Calculated properties

| Compound | Symmetry | Functional | Result |
|---|---|---|---|
| Cd2HgS2Te | No. 8 | PET-MAD-S 1.6 (machine-learned potential) | cell volume per atom 28.6 Å^3/atom |
| TiW2Al2 | No. 127 | mBEEF | formation enthalpy -0.04 eV atom⁻¹ |